Computed values

tetragonal Al3 B2 Ru4 in P4/mmm, n-type carriers / HSE06 with spin–orbit coupling / thermopower at 600 K for a doping level of 1e+18 cm⁻³ 0 μV K⁻¹ / thermopower at 600 K for a doping level of 1e+19 cm⁻³ 0 μV K⁻¹ / thermopower at 600 K for a doping level of 1e+20 cm⁻³ 0 μV K⁻¹ / thermopower at 600 K for a doping level of 1e+21 cm⁻³ 0 μV K⁻¹
Ag2BeGeO4 in I-4, electrons / HSE06 with spin–orbit coupling / thermopower at 600 K for a doping level of 1e+18 cm⁻³ -449 μV K⁻¹ / thermopower at 600 K for a doping level of 1e+19 cm⁻³ -255 μV K⁻¹ / thermopower at 600 K for a doping level of 1e+20 cm⁻³ -94 μV K⁻¹
orthorhombic Nb2 O7 Sr2 in Cmc2_1, n-type carriers / r2SCAN with spin–orbit coupling / thermopower at 600 K for a doping level of 1e+18 cm⁻³ -643 μV K⁻¹ / thermopower at 600 K for a doping level of 1e+19 cm⁻³ -445 μV K⁻¹ / thermopower at 600 K for a doping level of 1e+20 cm⁻³ -254 μV K⁻¹ / thermopower at 600 K for a doping level of 1e+21 cm⁻³ -110 μV K⁻¹
SrLa2Ta2N6 in I4/mmm, holes / r2SCAN with spin–orbit coupling (remark: The undoped crystal's own electrons and holes change the coefficient by 10 μV/K or more up to 10¹⁹ per cm³ at 600 K and up to 10²⁰ at 900 K, and the second set's often at heavier doping and lower temperature too. Those values, of which some even have their sign reversed, hang on the gap, and on giving electrons and holes the same relaxation time. r2SCAN usually makes a gap too narrow. HSE06 gives these bands a gap of 0.85 eV) / thermopower at 600 K for a doping level of 1e+18 cm⁻³ -110 μV K⁻¹ / thermopower at 600 K for a doping level of 1e+19 cm⁻³ 247 μV K⁻¹ / thermopower at 600 K for a doping level of 1e+20 cm⁻³ 220 μV K⁻¹ / thermopower at 600 K for a doping level of 1e+21 cm⁻³ 73 μV K⁻¹
BaAg2TiS4 in I222, holes / HSE06 with spin–orbit coupling / thermopower at 600 K for a doping level of 1e+18 cm⁻³ 464 μV K⁻¹ / thermopower at 600 K for a doping level of 1e+19 cm⁻³ 270 μV K⁻¹ / thermopower at 600 K for a doping level of 1e+20 cm⁻³ 106 μV K⁻¹
monoclinic Ag1 Ba1 In1 Se3 in P2_1/m, hole carriers / r2SCAN with spin–orbit coupling (remark: The undoped crystal's own electrons and holes change the coefficient by 10 μV/K or more up to 10¹⁸ per cm³ at 900 K, and the second set's often at heavier doping and lower temperature too. Those values hang on the gap, and on giving electrons and holes the same relaxation time. r2SCAN usually makes a gap too narrow. HSE06 gives these bands a gap of 1.30 eV) / thermopower at 600 K for a doping level of 1e+18 cm⁻³ 619 μV K⁻¹ / thermopower at 600 K for a doping level of 1e+19 cm⁻³ 422 μV K⁻¹ / thermopower at 600 K for a doping level of 1e+20 cm⁻³ 227 μV K⁻¹ / thermopower at 600 K for a doping level of 1e+21 cm⁻³ 42 μV K⁻¹
monoclinic Sc2 Te3 in C2/m, n-type carriers / r2SCAN with spin–orbit coupling (remark: The undoped crystal's own electrons and holes change the coefficient by 10 μV/K or more up to 10²⁰ per cm³ at 300 K, up to 10²⁰ at 600 K and up to 10²⁰ at 900 K, and the second set's often at heavier doping and lower temperature too. Those values hang on the overlap, and on giving electrons and holes the same relaxation time. r2SCAN can close a real gap. HSE06 gives these bands a gap of 0.22 eV) / thermopower at 600 K for a doping level of 1e+18 cm⁻³ -18 μV K⁻¹ / thermopower at 600 K for a doping level of 1e+19 cm⁻³ -34 μV K⁻¹ / thermopower at 600 K for a doping level of 1e+20 cm⁻³ -122 μV K⁻¹ / thermopower at 600 K for a doping level of 1e+21 cm⁻³ -61 μV K⁻¹
tetragonal Bi2 Br1 O4 Tm1 in P4/mmm, n-type carriers / HSE06 / thermopower at 600 K for a doping level of 1e+18 cm⁻³ -417 μV K⁻¹ / thermopower at 600 K for a doping level of 1e+19 cm⁻³ -226 μV K⁻¹ / thermopower at 600 K for a doping level of 1e+20 cm⁻³ -78 μV K⁻¹
rhombohedral N3 W1 Y1 in R3c, n-type carriers / r2SCAN with spin–orbit coupling / thermopower at 600 K for a doping level of 1e+18 cm⁻³ -683 μV K⁻¹ / thermopower at 600 K for a doping level of 1e+19 cm⁻³ -485 μV K⁻¹ / thermopower at 600 K for a doping level of 1e+20 cm⁻³ -288 μV K⁻¹ / thermopower at 600 K for a doping level of 1e+21 cm⁻³ -105 μV K⁻¹
In2TeS4 in I4/m, electrons / HSE06 with spin–orbit coupling / thermopower at 600 K for a doping level of 1e+18 cm⁻³ -552 μV K⁻¹ / thermopower at 600 K for a doping level of 1e+19 cm⁻³ -355 μV K⁻¹ / thermopower at 600 K for a doping level of 1e+20 cm⁻³ -170 μV K⁻¹ / thermopower at 600 K for a doping level of 1e+21 cm⁻³ -46 μV K⁻¹
orthorhombic Ag1 In1 S4 Sn1 in Imma, hole carriers / r2SCAN with spin–orbit coupling (remark: The undoped crystal's own electrons and holes change the coefficient by 10 μV/K or more up to 10¹⁹ per cm³ at 900 K, and the second set's often at heavier doping and lower temperature too. Those values hang on the gap, and on giving electrons and holes the same relaxation time. r2SCAN usually makes a gap too narrow. HSE06 gives these bands a gap of 1.45 eV) / thermopower at 600 K for a doping level of 1e+18 cm⁻³ 770 μV K⁻¹ / thermopower at 600 K for a doping level of 1e+19 cm⁻³ 573 μV K⁻¹ / thermopower at 600 K for a doping level of 1e+20 cm⁻³ 376 μV K⁻¹ / thermopower at 600 K for a doping level of 1e+21 cm⁻³ 185 μV K⁻¹
orthorhombic As1 Cd1 Sb1 Sn1 in I2_12_12_1, hole carriers / HSE06 with spin–orbit coupling / thermopower at 600 K for a doping level of 1e+18 cm⁻³ -39 μV K⁻¹ / thermopower at 600 K for a doping level of 1e+19 cm⁻³ 157 μV K⁻¹ / thermopower at 600 K for a doping level of 1e+20 cm⁻³ 141 μV K⁻¹ / thermopower at 600 K for a doping level of 1e+21 cm⁻³ 57 μV K⁻¹
NaCl-type SnS, n-type carriers / HSE06 with spin–orbit coupling / thermopower at 600 K for a doping level of 1e+18 cm⁻³ -33 μV K⁻¹ / thermopower at 600 K for a doping level of 1e+19 cm⁻³ -102 μV K⁻¹ / thermopower at 600 K for a doping level of 1e+20 cm⁻³ -133 μV K⁻¹ / thermopower at 600 K for a doping level of 1e+21 cm⁻³ -49 μV K⁻¹
orthorhombic Ga2 Ge1 Li2 S6 in Fdd2, n-type carriers / r2SCAN with spin–orbit coupling / thermopower at 600 K for a doping level of 1e+18 cm⁻³ -684 μV K⁻¹ / thermopower at 600 K for a doping level of 1e+19 cm⁻³ -486 μV K⁻¹ / thermopower at 600 K for a doping level of 1e+20 cm⁻³ -290 μV K⁻¹ / thermopower at 600 K for a doping level of 1e+21 cm⁻³ -102 μV K⁻¹
monoclinic Al2 Ba3 P4 in C2/c, hole carriers / r2SCAN with spin–orbit coupling / thermopower at 600 K for a doping level of 1e+18 cm⁻³ 618 μV K⁻¹ / thermopower at 600 K for a doping level of 1e+19 cm⁻³ 421 μV K⁻¹ / thermopower at 600 K for a doping level of 1e+20 cm⁻³ 235 μV K⁻¹ / thermopower at 600 K for a doping level of 1e+21 cm⁻³ 95 μV K⁻¹
BaTl2 in P63/mmc, holes / r2SCAN with spin–orbit coupling (remark: The undoped crystal's own electrons and holes change the coefficient by 10 μV/K or more up to 10²⁰ per cm³ at 300 K, up to 10²⁰ at 600 K and up to 10²¹ at 900 K, and the second set's often at heavier doping and lower temperature too. Those values, of which some even have their sign reversed, hang on the overlap, and on giving electrons and holes the same relaxation time. r2SCAN can close a real gap. HSE06 gives these bands no gap) / thermopower at 600 K for a doping level of 1e+18 cm⁻³ -27 μV K⁻¹ / thermopower at 600 K for a doping level of 1e+19 cm⁻³ -26 μV K⁻¹ / thermopower at 600 K for a doping level of 1e+20 cm⁻³ -11 μV K⁻¹ / thermopower at 600 K for a doping level of 1e+21 cm⁻³ 22 μV K⁻¹
triclinic In2 S3 Si1 in P-1, n-type carriers / HSE06 with spin–orbit coupling / thermopower at 600 K for a doping level of 1e+18 cm⁻³ -615 μV K⁻¹ / thermopower at 600 K for a doping level of 1e+19 cm⁻³ -418 μV K⁻¹ / thermopower at 600 K for a doping level of 1e+20 cm⁻³ -232 μV K⁻¹ / thermopower at 600 K for a doping level of 1e+21 cm⁻³ -84 μV K⁻¹
triclinic ordered Hf0.875Zr0.125O2 in P1, n-type carriers / HSE06 with spin–orbit coupling / thermopower at 600 K for a doping level of 1e+18 cm⁻³ -751 μV K⁻¹ / thermopower at 600 K for a doping level of 1e+19 cm⁻³ -553 μV K⁻¹ / thermopower at 600 K for a doping level of 1e+20 cm⁻³ -356 μV K⁻¹ / thermopower at 600 K for a doping level of 1e+21 cm⁻³ -166 μV K⁻¹
orthorhombic Hg1 Mg2 S3 in Fdd2, n-type carriers / r2SCAN with spin–orbit coupling / thermopower at 600 K for a doping level of 1e+18 cm⁻³ -417 μV K⁻¹ / thermopower at 600 K for a doping level of 1e+19 cm⁻³ -226 μV K⁻¹ / thermopower at 600 K for a doping level of 1e+20 cm⁻³ -80 μV K⁻¹
NaI in Fm-3m, holes / HSE06 with spin–orbit coupling / thermopower at 600 K for a doping level of 1e+18 cm⁻³ 700 μV K⁻¹ / thermopower at 600 K for a doping level of 1e+19 cm⁻³ 502 μV K⁻¹ / thermopower at 600 K for a doping level of 1e+20 cm⁻³ 307 μV K⁻¹ / thermopower at 600 K for a doping level of 1e+21 cm⁻³ 136 μV K⁻¹
rhombohedral Ba3 O9 Sc4 in R-3, n-type carriers / r2SCAN with spin–orbit coupling / thermopower at 600 K for a doping level of 1e+18 cm⁻³ -760 μV K⁻¹ / thermopower at 600 K for a doping level of 1e+19 cm⁻³ -561 μV K⁻¹ / thermopower at 600 K for a doping level of 1e+20 cm⁻³ -363 μV K⁻¹ / thermopower at 600 K for a doping level of 1e+21 cm⁻³ -164 μV K⁻¹
orthorhombic Ag5 As1 F2 O4 in Amm2, hole carriers / r2SCAN with spin–orbit coupling (remark: The undoped crystal's own electrons and holes change the coefficient by 10 μV/K or more up to 10²⁰ per cm³ at 300 K, up to 10²⁰ at 600 K and up to 10²¹ at 900 K, and the second set's often at heavier doping and lower temperature too. Those values, of which some even have their sign reversed, hang on the gap, and on giving electrons and holes the same relaxation time. r2SCAN usually makes a gap too narrow. HSE06 gives these bands a gap of 1.15 eV) / thermopower at 600 K for a doping level of 1e+18 cm⁻³ -68 μV K⁻¹ / thermopower at 600 K for a doping level of 1e+19 cm⁻³ -56 μV K⁻¹ / thermopower at 600 K for a doping level of 1e+20 cm⁻³ 81 μV K⁻¹ / thermopower at 600 K for a doping level of 1e+21 cm⁻³ 140 μV K⁻¹
rhombohedral ordered CdTe0.25Se0.75 in R3m, n-type carriers / HSE06 with spin–orbit coupling / thermopower at 600 K for a doping level of 1e+18 cm⁻³ -303 μV K⁻¹ / thermopower at 600 K for a doping level of 1e+19 cm⁻³ -132 μV K⁻¹
orthorhombic O7 Sn1 Ti1 Y2 in Imma, n-type carriers / r2SCAN with spin–orbit coupling / thermopower at 600 K for a doping level of 1e+18 cm⁻³ -702 μV K⁻¹ / thermopower at 600 K for a doping level of 1e+19 cm⁻³ -505 μV K⁻¹ / thermopower at 600 K for a doping level of 1e+20 cm⁻³ -311 μV K⁻¹ / thermopower at 600 K for a doping level of 1e+21 cm⁻³ -148 μV K⁻¹
triclinic Ca1 F12 Sb2 in P-1, hole carriers / HSE06 with spin–orbit coupling (remark: The holes are so heavy that they may hop rather than move in bands, which the calculation assumes) / thermopower at 600 K for a doping level of 1e+18 cm⁻³ 922 μV K⁻¹ / thermopower at 600 K for a doping level of 1e+19 cm⁻³ 723 μV K⁻¹ / thermopower at 600 K for a doping level of 1e+20 cm⁻³ 525 μV K⁻¹ / thermopower at 600 K for a doping level of 1e+21 cm⁻³ 327 μV K⁻¹
CaTiO3 in Imma, electrons / r2SCAN with spin–orbit coupling / thermopower at 600 K for a doping level of 1e+18 cm⁻³ -703 μV K⁻¹ / thermopower at 600 K for a doping level of 1e+19 cm⁻³ -505 μV K⁻¹ / thermopower at 600 K for a doping level of 1e+20 cm⁻³ -313 μV K⁻¹ / thermopower at 600 K for a doping level of 1e+21 cm⁻³ -148 μV K⁻¹
monoclinic Au2 Cs1 F7 in C2/c, n-type carriers / r2SCAN with spin–orbit coupling / thermopower at 600 K for a doping level of 1e+18 cm⁻³ -773 μV K⁻¹ / thermopower at 600 K for a doping level of 1e+19 cm⁻³ -574 μV K⁻¹ / thermopower at 600 K for a doping level of 1e+20 cm⁻³ -376 μV K⁻¹ / thermopower at 600 K for a doping level of 1e+21 cm⁻³ -173 μV K⁻¹
tetragonal ordered Cd0.5Zn0.5S in I-42d, n-type carriers / HSE06 with spin–orbit coupling / thermopower at 600 K for a doping level of 1e+18 cm⁻³ -370 μV K⁻¹ / thermopower at 600 K for a doping level of 1e+19 cm⁻³ -184 μV K⁻¹ / thermopower at 600 K for a doping level of 1e+20 cm⁻³ -58 μV K⁻¹
BiGaTeO6 in P312, holes / HSE06 with spin–orbit coupling / thermopower at 600 K for a doping level of 1e+18 cm⁻³ 580 μV K⁻¹ / thermopower at 600 K for a doping level of 1e+19 cm⁻³ 383 μV K⁻¹ / thermopower at 600 K for a doping level of 1e+20 cm⁻³ 198 μV K⁻¹ / thermopower at 600 K for a doping level of 1e+21 cm⁻³ 86 μV K⁻¹
CuScHfSe4 in Imma, electrons / HSE06 with spin–orbit coupling / thermopower at 600 K for a doping level of 1e+18 cm⁻³ -390 μV K⁻¹ / thermopower at 600 K for a doping level of 1e+19 cm⁻³ -233 μV K⁻¹ / thermopower at 600 K for a doping level of 1e+20 cm⁻³ -93 μV K⁻¹
rhombohedral Cl4 Cs6 O1 in R-3c, hole carriers / HSE06 with spin–orbit coupling (remark: The holes are so heavy that they may hop rather than move in bands, which the calculation assumes) / thermopower at 600 K for a doping level of 1e+18 cm⁻³ 817 μV K⁻¹ / thermopower at 600 K for a doping level of 1e+19 cm⁻³ 618 μV K⁻¹ / thermopower at 600 K for a doping level of 1e+20 cm⁻³ 419 μV K⁻¹ / thermopower at 600 K for a doping level of 1e+21 cm⁻³ 216 μV K⁻¹
monoclinic O8 Sn1 Ti3 in P2, n-type carriers / HSE06 with spin–orbit coupling / thermopower at 600 K for a doping level of 1e+18 cm⁻³ -650 μV K⁻¹ / thermopower at 600 K for a doping level of 1e+19 cm⁻³ -452 μV K⁻¹ / thermopower at 600 K for a doping level of 1e+20 cm⁻³ -259 μV K⁻¹ / thermopower at 600 K for a doping level of 1e+21 cm⁻³ -106 μV K⁻¹